Calculated properties

OFR2 gives BaSrPt2Al12 (I4/mmm) (remark: doubtful: it includes the strain energy of another functional's geometry) a ΔH_mix relative to BaPtAl6 (P4/mmm) and SrPtAl6 (P4/mmm) of 0.722 meV/atom.